| formula | symmetry | theory | transverse speed of sound in a polycrystal [km/s] | elastic Debye temperature [K] |
|---|---|---|---|---|
| orthorhombic Si3C | Imm2 | Tersoff (force field) | 5.707 | 772.7 |
| monoclinic Al6NP2As3 | Cm | PET-MAD-S 1.6 (machine-learned potential) | 3.840 | 470.8 |
| triclinic In2GaAlSe3S3 | P1 | PET-OMat-S (machine-learned potential) | 2.011 | 239.1 |
| In2Al2As3Sb | Amm2 | DFT-LDA | 2.468 | 275.4 |